Computed values

We ran r2SCAN+rVV10 on AgIO3 (R3c) and found that its ρ is 6.22 g/cm^3, its decomposition energy (negative if stable) is 49 meV per atom and its crystal binding energy relative to isolated atoms is 2.95 eV per atom. In experiments on AgIO3 (orthorhombic, Pca21), the density is 5.89 g/cm³.

When LiSrSeI (P6₃mc) is calculated with PBE, the ρ is 3.84 g/cm^3, the decomposition energy (negative if stable) is 67 meV per atom and the crystal binding energy relative to isolated atoms is 3.38 eV per atom.

When MgMnN₂ (I4̄2d) is calculated with r²SCAN, the ρ is 3.86 g/cm^3, the crystal binding energy relative to isolated atoms is 4.23 eV per atom and the density of states at the Fermi energy is 0.348 per eV per atom.

We ran r²SCAN on KCoP (P4/nmm) and found that its ρ is 2.90 g/cm^3, its crystal binding energy relative to isolated atoms is 3.48 eV per atom and its density of states at the Fermi energy is 0.49 per eV per atom.

When Co₄Ge₂P₇S₃ (P1) is calculated with r²SCAN, the ρ is 4.80 g/cm^3, the decomposition energy (negative if stable) is 112 meV per atom and the crystal binding energy relative to isolated atoms is 4.09 eV per atom.

We ran PBEsol on double perovskite Ba2ScTaO6 (Fm-3m) and found that its ρ is 7.21 g/cm^3.

When PrPd₂O₄ (I4₁/a) is calculated with PBE, the ρ is 7.58 g/cm^3 and the decomposition energy (negative if stable) is -53 meV per atom.

We ran r2SCAN+D4 on LiAsO₃ (C2/c) and found that its ρ is 3.79 g/cm^3 and its decomposition energy (negative if stable) is 39 meV per atom. Measurements on LiAsO3 (C2/c) find a density of 3.66 g/cm³ (single crystal, pycnometry).

When KFeCoAs₂ (P4/nmm) is calculated with r²SCAN, the ρ is 5.02 g/cm^3, the decomposition energy (negative if stable) is 21 meV per atom, the crystal binding energy relative to isolated atoms is 3.56 eV per atom and the density of states at the Fermi energy is 0.27 per eV per atom.

When YBiTeI (R-3m) is calculated with r2SCAN+rVV10, the ρ is 6.07 g/cm^3, the decomposition energy (negative if stable) is 62 meV per atom and the crystal binding energy relative to isolated atoms is 3.89 eV per atom.

We ran PBE on BaRhO₃ (Pnma) (NM calculation) and found that its ρ is 6.38 g/cm^3, its crystal binding energy relative to isolated atoms is 5.06 eV per atom and its density of states at the Fermi energy is 0.73 per eV per atom.

When Rb₂SrWO₅ (Cmcm) is calculated with PBEsol, the ρ is 5.46 g/cm^3.